Calculated properties

Task: estimate the r2SCAN result for MnAgAl2 [P4/mmm].
Answer: formation energy per atom -0.19 eV/atom

Task: estimate the r2SCAN result for RuAl8 [I4/mmm].
Answer: formation energy per atom -0.18 eV/atom

Q: What does HSE06 give for Pt4MgGa5 [Cm]?
A: The formation energy per atom is -0.80 eV/atom.

Task: estimate the r2SCAN result for CsKCdPbO4 [P2/m].
Answer: formation energy per atom -1.30 eV/atom

Q: What does r2SCAN give for Sr4O2TeSe [Amm2]?
A: The formation energy per atom is -2.49 eV/atom.

Task: estimate the r2SCAN+D3(BJ)-ATM result for Ba3InO [Pm-3m].
Answer: formation energy per atom -1.43 eV/atom

Q: What does SevenNet-0 (machine-learned potential) give for Co2NiCu3 [P3m1]?
A: The formation energy per atom is 0.09 eV/atom.

Task: estimate the LDA result for ScTe3 [Cmcm] (remark: doubtful: it includes the strain energy of another functional's geometry).
Answer: formation energy per atom -0.74 eV/atom

Task: estimate the r2SCAN result for Hf2Zr2TaNb3Sn4 [C2].
Answer: formation energy per atom -0.39 eV/atom

Q: What does PBEsol give for Au2PdSn [I-4m2]?
A: The formation energy per atom is -0.22 eV/atom.

Q: What does HSE06 give for Ti2Mo2Ru [I4/mmm] (remark: doubtful: it includes the strain energy of another functional's geometry)?
A: The formation energy per atom is -0.51 eV/atom.

Task: estimate the r2SCAN-L result for half-Heusler ZrNiGe (remark: doubtful: it includes the strain energy of another functional's geometry).
Answer: formation energy per atom -0.79 eV/atom

Task: estimate the LDA result for Ta2Ni4AlGe5 [I4/mmm] (remark: doubtful: it includes the strain energy of another functional's geometry).
Answer: formation energy per atom -0.16 eV/atom

Q: What does optPBE-vdW give for BiF3 [Cmcm] (remark: doubtful: it includes the strain energy of another functional's geometry)?
A: The formation energy per atom is -2.58 eV/atom.
When BiF3 (phase not stated) is measured, the formation enthalpy is -900 kJ/mol (298 K).

Task: estimate the PBEsol result for Sc2BiSbO8 [Cmmm].
Answer: formation energy per atom -2.21 eV/atom

Task: estimate the PBEsol result for Co3Ag2Al [C2/m].
Answer: formation energy per atom 0.15 eV/atom

Task: estimate the r2SCAN result for TaPtSi [Pnma].
Answer: formation energy per atom -0.75 eV/atom

Q: What does MACE-MPA-0 (machine-learned potential) give for ordered Hf0.25Ti0.75Au [Fmm2]?
A: The formation energy per atom is -0.37 eV/atom.

Task: estimate the PBEsol result for Cr3PtAu4 [Cmmm] (remark: not the ground state; doubtful: it relaxed to a cell whose proportions differ from the given one's by over 8%).
Answer: formation energy per atom 0.21 eV/atom

Task: estimate the r2SCAN+D3(BJ) result for Pd3Se4 [C2/m].
Answer: formation energy per atom -0.32 eV/atom

Q: What does HSE06 give for CeCuOTe [P4/nmm] (remark: doubtful: it includes the strain energy of another functional's geometry)?
A: The formation energy per atom is -2.19 eV/atom.

Task: estimate the PET-MAD-S 1.6 (machine-learned potential) result for Zr2RuZn [P4/mmm].
Answer: formation energy per atom -0.45 eV/atom

Task: estimate the MACE-MPA-0+D3(BJ) (machine-learned potential) result for ZrTeS4 [P2/m].
Answer: formation energy per atom -0.81 eV/atom

Task: estimate the SevenNet-0 (machine-learned potential) result for Sc4GeO8 [C2/m].
Answer: formation energy per atom -3.07 eV/atom